Within rev-vdW-DF2, solid Al2(C8H18As)2(Et)4 (C8H18As has SMILES CC(C)(C)[As-]C(C)(C)C) (molecular solid, P2/c, 2 f.u. per primitive cell, assumed isostructural with the indium analogue) is found to have a density ρ of 1.250 g/cc and a unique-axis length of 11.557 Å.
Within r²SCAN, a defect pair of carbon replacing oxygen and yttrium replacing zirconium in monoclinic zirconia (lowest-energy structure taken separately for each charge) (remark: the supercell may bias an open shell's anisotropy; not checked against measurements) is found to have a slope of the defect formation energy versus biaxial strain in the (001) plane (tensile positive) for charge state 0 of -224 meV/% and a formation energy change per unit tensile strain under [100] uniaxial stress, defect charge 0 of -107 meV/%.
Within r²SCAN, an O atom (bonded to 2 In and 1 Ga; 3.82 Å from the defect) at interstitial H (charge +1; as a hydroxyl; nearest metals Ga at 2.3 Å, In at 2.6 Å, In at 2.8 Å, Ga at 3.1 Å and In at 3.2 Å) in a-InGaZnO (In:Ga:Zn = 2:1:1) (remark: such values missed their lab check; a learned potential made the glass; includes a lasting rearrangement of the glass) is found to have a ¹⁷O QCC (C_Q) of 5.09 MHz and an EFG tensor asymmetry of 0.35.
Within optB88-vdW//rev-vdW-DF2, the reaction Ru(hfac)2(CO)2* → Ru(hfac)2(CO)* + CO* on Ru(0001) precovered with 3.8 NH per nm² (1.59 nm² cell, hfac: hexafluoroacetylacetonate) (remark: the same calculation in rev-vdW-DF2 missed its lab check on clean surfaces' barriers) is found to have a forward activation barrier from the adsorbed reactant of 0.01 eV and a TS energy shift, covered minus clean surface, gas-referenced of 0.20 eV.
W in the core of the Σ13 (431)[-111] STGB in FCC Cu (substitutional solute on the Cu site, 3.07 atoms nm⁻²) was studied in LAK + Landauer transport (remark: the same calculation in r2SCAN missed its lab check on pure metals' clean boundaries; may not be converged), where its increase in resistance-area product over the clean boundary equals 0.828 fΩ m², its specific resistance equals 0.975 fΩ m², its electron reflection coefficient R (mean) equals 52.9 % and its Landauer G/A equals 0.5430 ×10¹⁵ S/m².
the transition state of the gas-phase protolysis InCp + CH3OH → In(CH3O) + CpH (singlet reaction channel) was studied in ωB97X-D3(BJ), where its absolute frequency of the imaginary mode equals 1007 1/cm and its sum of Hirshfeld charges on the atoms of the first reactant equals 0.13 e.
Aluminum replacing silicon in zircon (ZrSiO<sub>4</sub>) (charge +1, spin 1, about C2 symmetry, nucleus: Zr with 8 O at 2.06 to 2.30 Å, 2.22 Å from the atom with the most spin, mean of 2 alike) was studied in DD-PBE0 on HSE06 geometries (remark: a lower, rearranged state exists; the sign means little, as η is near 1), where its quadrupolar coupling constant of ⁹¹Zr equals -15.3 MHz.
Within PBEsol on HSE06 geometries, a defect pair of scandium replacing hafnium and zirconium replacing hafnium in polar orthorhombic hafnium oxide in Pca2<sub>1</sub> (charge 0, spin 1/2, about C1 symmetry, nucleus: Sc with 7 O at 2.11 to 2.30 Å, part of the defect, 2.16 Å from the atom with the most spin) (remark: not checked against measurements; the electron may be partly the host's own) is found to have an e²qQ/h of ⁴⁵Sc of 7.53 MHz.